Calculated properties

According to DFT-HSE06, Cl at the N position (ClN) in ordered In0.125Al0.875N (space group Cm, No. 8) (ordered-alloy cell, site 2a, Al coordination number 4, mean interatomic distance to these Al atoms 1.94 Å) (remark: this charge state isn't settled) has a nearest-neighbour Cl–Al distance, charge state +2 of 2.34 Å, a Cl off-site displacement, q = +2 of 0.07 Å, a nearest-neighbour Cl–Al distance, charge state 0 of 2.31 Å and a Cl off-site displacement, q = 0 of 0.07 Å. At the scalar-relativistic LDA level, an isolated Si⁰–Cd⁰ atom pair (ΔE = E_pair − ΣE_atom, lowest electronic state identified) (remark: not checked against measurements) shows a V(r = 0.5 Å) of 1245.9 eV, a V(r = 0.6 Å) of 717.0 eV, a V(r = 0.7 Å) of 441.2 eV, a V(r = 0.8 Å) of 277.1 eV, a V(r = 0.9 Å) of 169.7 eV and a V(r = 1 Å) of 104.9 eV. According to DFT-r2SCAN, the In_Ag–Pd_Ag defect pair in elemental silver (Ag) (space group Fm-3m, No. 225) (108-site cell, d_pair = 4.12 Å, site-to-site distance 4.11 Å, 4 host neighbors in common) has a minimum Pd-Ag distance of 2.88 Å and a distance of the palladium atom from its nominal lattice position of 0.02 Å. According to CCSD(T) with measured sublimation enthalpies, the reaction Mo(PhEt)2(g) + 22 CH3CH(CH3)OH(g) → Mo(s) + 22 CH3C(CH3)O(g) + 16 CH4(g) (PhEt: ethylbenzene) has a reaction enthalpy at 298 K of -1.07 eV. At the transition-state theory on r2SCAN+rVV10 level, the reaction O-H* + MoO2Cl2 → O-MoO2Cl* + HCl at a full inhibitor layer of hexamethyldisilazane (bound by SiMe3(NHSiMe3) + H* → SiC3H9* + SiC3H11N; 2.7 per nm²), less one molecule per cell, on a-Al2O3 with an OH site density of 7.2 sites/nm² (10 Pa gas pressure, 1.11 nm² cell) (remark: not checked against measurements; one patch of a glass that a learned potential made; the slab has a lower form; with estimated vibrations) shows a 400 °C desorption rate constant of the gaseous product, as log10(k/s⁻¹) of 12.8 and a log10 of the reaction probability at 400 °C of -4.2. At the r2SCAN on HSE06 geometries level, Ga at the Sn position (GaSn) in rutile stannic oxide (charge +1, spin 1, about C2v symmetry, nucleus: Ga with 6 O at 1.90 to 2.21 Å, part of the defect, 2.21 Å from the atom with the most spin) shows an e²qQ/h for ⁶⁹Ga of 24.1 MHz and a ∫(ρ↑ − ρ↓) dV over the atom's Voronoi cell of -0.013 electrons. At the DFT-HSE06 level, C at the N position complexed with Ge at the Si position (CN–GeSi) in beta-trisilicon tetranitride (charge 0, spin 1/2, on the N site with 3 Si at a mean 1.73 Å, about Cs symmetry, nucleus: Si with 4 N at 1.72 to 1.75 Å, 3.45 Å from the atom with the most spin, mean of 2 alike) shows a ∫(ρ↑ − ρ↓) dV over the atom's Voronoi cell of 0.000 electrons. At the DFT-r2SCAN level, SiC (polytype 4H, P63mc) with 7.6×10²⁰ cm⁻³ of Ga impurities at 1.56% occupancy of the Si sublattice (periodic neutral impurity centers of 3m symmetry, hexagonal site with a first shell of 4 C, pristine r2SCAN lattice vectors, non-SOC calculation) (remark: not checked against measurements; another form is close in energy, and other methods may prefer it) shows a dopant scattering strength for holes 0.14 eV from the band edge at scattering vector 0.59 Å⁻¹, as rms matrix element times cell volume of 100 eV Å³. According to r2SCAN ΔSCF on r2SCAN+rVV10 geometries, an N atom (in C6H20HfLaN3O2; bonded to 2 C and Hf; one of 2 alike) of the adsorbed product of the step La-O-H* + Hf(NMe2)4 → La-O-Hf(NMe2)3* + HNMe2 (earlier: LaCp3 binds at O-H and loses Cp as CpH, then H2O replaces the grafted group's Cp with OH, releasing CpH (twice)) on hydroxylated α-cristobalite SiO2(101) (single silanols, 4.9 OH/nm²) (surface coverage 0.61 nm⁻²) (remark: its lab check passed, but had no case like this; the product may have lower forms; less sure, as electrons probably drifted into a level that the hole pulls down) has a BE(N 1s) relative to E_vac of the surface prior to adsorption (single-line experimental calibration) of 403.21 eV. According to r2SCAN with HSE06 band edges, interstitial Ta in α-AlF3 (space group R-3c) (remark: a lower state may be missing; spin-orbit coupling matters here, and is left out; less sure for a partly filled d or f shell; an unsure finite-size correction; the host's gap may be too narrow) has a (+/2+) thermodynamic transition level above the valence band edge of 6.12 eV and a (+/2+) thermodynamic transition level below the conduction band edge of 4.39 eV. At the ωB97M-V//ωB97X-D3(BJ) level, gaseous Ir(PH3)⁺ (cation of: (phosphine)iridium) shows a GS spin multiplicity of 3. According to DFT-r2SCAN, hydrogen interstitial (H_i) in amorphous In-Ga oxide with In:Ga = 3:1 (sample #8 (180 atoms), Fermi level at the CBM, relative to ½H2) (remark: a learned potential made the glass; not checked against measurements; the trap may ionise in a larger cell; includes a lasting rearrangement of the glass) has a defect formation energy at the lowest-energy site (q = -1, OH beside two trapped electrons) of 0.36 eV. At the ωB97M-V//r2SCAN+rVV10 level, HfCp(NMe2)3 adsorbed on amorphous HfO2 with 6.7 OH per nm² (coverage 0.84 per nm², reacted: split into HfC9H17N2 (on O) and C2H7N (with H from the surface, unbound), 1 Hf-N bond opened) (remark: not checked against measurements; one small patch, and a learned potential made the glass; other products may be lower) shows a reactive adsorption energy from the gas (negative if exothermic) of -2.42 eV. At the a collision-limit estimate on PBE0-D3(BJ) level, the gas-phase reaction Se(SiH3)2 → Se(SiH3) + SiH3 (remark: not checked against measurements) shows a log₁₀ of the upper-bound high-pressure-limit rate coefficient in s⁻¹ at 200 °C of -16.7, a log₁₀ of the upper-bound high-pressure-limit rate coefficient in s⁻¹ at 300 °C of -10.7 and a log₁₀ of the upper-bound high-pressure-limit rate coefficient in s⁻¹ at 400 °C of -6.4. At the r2SCAN+rVV10//rev-vdW-DF2 level, an adlayer of Me-amd on Ni/Si-terminated NiSi(010) (axes b < a < c) (1.16 nm² cell, Me-amd: N,N'-dimethylacetamidinate) (remark: not checked against measurements) shows a ΔEf per adsorbate at θ = 0.9 nm⁻² (ref. CH4(g), NH3(g), H2(g)) of 2.44 eV, a ΔEf per adsorbate at θ = 1.7 nm⁻² (ref. CH4(g), NH3(g), H2(g)) of 2.60 eV, a ΔEf per adsorbate at θ = 2.6 nm⁻² (ref. CH4(g), NH3(g), H2(g)) of 2.75 eV and a ΔEf per adsorbate at θ = 3.5 nm⁻² (ref. CH4(g), NH3(g), H2(g)) of 3.12 eV. According to r2SCAN-D4//PBE0-D3(BJ), the gas-phase reaction Nb(NtBu)Et3 → Nb(NtBu)HEt2 + C2H4 (remark: not checked against measurements) has a reaction enthalpy change, ΔH_rxn (298 K) of 125.1 kJ mol⁻¹.